| Formula | Symmetry | Case | Functional | Theoretical largest energy gap near the Fermi level [eV] | Theoretical electronic gap between occupied and empty levels [eV] |
|---|---|---|---|---|---|
| Ag2FeSnS4 | Fmm2, orthorhombic | Ge substitutional on Sn (Ge_{Sn}), 1/4 substitution | r2SCAN | 0.396 | 0.396 |